Computed values

| Crystal | Symmetry | Functional | Computed E_gap [eV] |
|---|---|---|---|
| C10H12N4O2SZn | No. 2 | HSE06 hybrid DFT | 2.88 |